{"formula": "Al5Ga3Sb4As4", "sg": "Cm", "xc": "SevenNet-l3i5+D3(BJ) (machine-learned potential)", "formation energy per atom [eV/atom]": -0.07}
{"formula": "Bi₃Ca₂", "sg": "C2/m", "xc": "DFT (PBEsol)", "formation energy per atom [eV/atom]": -0.66}
{"formula": "ordered Sr₀.₅Ca₀.₅N₂", "sg": "C2", "xc": "r2SCAN+SOC", "remark": "doubtful: it includes the strain energy of another functional's geometry", "formation energy per atom [eV/atom]": -0.61}
{"formula": "SrYSb", "sg": "I4/mmm", "xc": "revTPSS", "remark": "doubtful: it includes the strain energy of another functional's geometry", "formation energy per atom [eV/atom]": -0.91}
{"formula": "AlCu₅", "sg": "P-62m", "xc": "r2SCAN meta-GGA", "formation energy per atom [eV/atom]": -0.14}
{"formula": "Zr₂HfS₃Te₃", "sg": "P1", "case": "two-dimensional crystal, 1L", "xc": "HSE06+D3(BJ)", "remark": "doubtful: it includes the strain energy of another functional's geometry", "formation energy per atom [eV/atom]": -1.25}
{"formula": "Cu₉AgAl₂Ni₃", "sg": "Cm", "xc": "DFT (PBEsol)", "formation energy per atom [eV/atom]": -0.03}
{"formula": "A15 PtMo₃", "xc": "RPA@r2SCAN", "formation energy per atom [eV/atom]": -0.11}
{"formula": "LaFe2C2", "sg": "Fddd", "xc": "r2SCAN meta-GGA", "formation energy per atom [eV/atom]": -0.10}
{"formula": "SnHf₈", "sg": "I4/mmm", "xc": "DFT-LDA", "remark": "doubtful: it includes the strain energy of another functional's geometry", "formation energy per atom [eV/atom]": -0.10}
{"formula": "MnPd3PtZn3", "sg": "Pmmm", "xc": "DFT (PBEsol)", "formation energy per atom [eV/atom]": -0.49}
{"formula": "Ni₂IrSb₆", "sg": "P-31m", "xc": "HSE06 hybrid DFT", "remark": "doubtful: it includes the strain energy of another functional's geometry", "formation energy per atom [eV/atom]": -0.31}
{"formula": "Ge3SiC", "sg": "Cm", "xc": "MACE-MPA-0 (machine-learned potential)", "formation energy per atom [eV/atom]": 0.33}
{"formula": "Sn₂Pb₂S₃Te", "sg": "P-1", "xc": "optPBE-vdW", "remark": "doubtful: it includes the strain energy of another functional's geometry", "formation energy per atom [eV/atom]": -0.53}
{"formula": "Al₂Zn₂Y", "sg": "I4/mmm", "xc": "r2SCAN meta-GGA", "formation energy per atom [eV/atom]": -0.47}
{"formula": "Mn₃Sb₂", "sg": "R-3m", "xc": "SevenNet-l3i5 (machine-learned potential)", "formation energy per atom [eV/atom]": -0.05}
{"formula": "In₄S₂SeTe₃", "sg": "Imm2", "xc": "MACE-MPA-0 (machine-learned potential)", "formation energy per atom [eV/atom]": -0.24}
{"formula": "CdAg₂P₂S₆", "sg": "C2/c", "xc": "MACE-MPA-0+D3(BJ) (machine-learned potential)", "formation energy per atom [eV/atom]": -0.37}
{"formula": "Cu₂Ag₃", "sg": "P4mm", "xc": "PET-MAD-S 1.6 (machine-learned potential)", "formation energy per atom [eV/atom]": 0.06}
{"formula": "Al3GaP3Sb", "sg": "Amm2", "xc": "SevenNet-0 (machine-learned potential)", "formation energy per atom [eV/atom]": -0.46}
{"formula": "HfSeTe", "sg": "Cm", "case": "sheet, 1 layer", "xc": "rVV10", "formation energy per atom [eV/atom]": -0.90}
{"formula": "HfTiAuCu", "sg": "P4mm", "xc": "DFT (PBEsol)", "formation energy per atom [eV/atom]": -0.34}
{"formula": "InGa3N2Sb2", "sg": "C2", "xc": "DFT-LDA", "remark": "doubtful: it includes the strain energy of another functional's geometry", "formation energy per atom [eV/atom]": -0.14}
{"formula": "Sn₄Ir₃", "sg": "R-3m", "xc": "PET-OMAD-S (machine-learned potential)", "formation energy per atom [eV/atom]": -0.23}
{"formula": "Ga₂Zn₆Mg", "sg": "Immm", "xc": "r2SCAN+D3(BJ)", "formation energy per atom [eV/atom]": 0.05}
{"formula": "AgSCO₃F₃", "sg": "R-3", "xc": "rev-vdW-DF2", "formation energy per atom [eV/atom]": -1.27}
{"formula": "Ta₂CSeTe", "sg": "P3m1", "xc": "r2SCAN+D3(BJ)", "formation energy per atom [eV/atom]": -0.75}
{"formula": "Zn₃P₂O₈", "sg": "P-1", "xc": "SCAN+rVV10", "remark": "doubtful: it includes the strain energy of another functional's geometry", "formation energy per atom [eV/atom]": -2.20, "experiment": "Zn3P2O8 (phase not stated): formation enthalpy -2892 kJ/mol (298 K)"}
{"formula": "Hf2ZrVN4", "sg": "R3m", "xc": "PET-MAD-S 1.6 (machine-learned potential)", "formation energy per atom [eV/atom]": -1.73}
{"formula": "In₈AuNi₃", "sg": "Ibam", "xc": "HSE06 hybrid DFT", "formation energy per atom [eV/atom]": -0.17}
{"formula": "Sr3AsBi", "sg": "Pmmn", "xc": "r2SCAN+SOC", "remark": "doubtful: it includes the strain energy of another functional's geometry", "formation energy per atom [eV/atom]": -1.23}
{"formula": "ScKSe₂", "sg": "P-3m1", "xc": "HSE06 hybrid DFT", "formation energy per atom [eV/atom]": -1.81}